Calculated properties

compound, space group, system, functional, remark, result
WSiGe, Cmmm, -, PBE, -, DOS near E_F (about ±0.4 eV) 0.194 states/eV per atom
PtIrPd₂Ge₂Si₂, Pm, -, MACE-MPA-0 (machine-learned potential), -, V/N 16 A^3/atom
LiPbOI (010), C2/m, 10.1-Å-thick slab, PBE, -, average nearest-neighbor distance 2.167 Å; slab thickness between the outermost nuclei 9.628 Å; minimum atomic pair distance r_min 1.799 Å
Al5GaN6, P31m, "neutral N interstitial, 36-atom cell", HSE06@PBE, -, theoretical electronic gap between occupied and empty levels 1.756 eV; net spin magnetisation per cell 1 μ_B; largest atomic spin magnetic moment 0.220 μ_B
Ba4Mg2In2Si3Ge, Fmm2, -, PBEsol, -, lattice parameter a 9.142 Å; cell parameter along the b axis 9.878 Å; unit-cell edge length c 15.83 Å
Ti, -, "(0001)-oriented slab, roughly 12 Å in thickness, outermost Ti sites occupied by Al", r2SCAN, -, electron work function 4.5 eV
ordered LiTa₀.₅Nb₀.₅O₃, R3, -, LDA, doubtful: it includes the strain energy of another functional's geometry, formation energy per atom -3.0 eV atom⁻¹
B33 HfNi, Cmcm, -, PBEsol, -, V/N 16 A^3/atom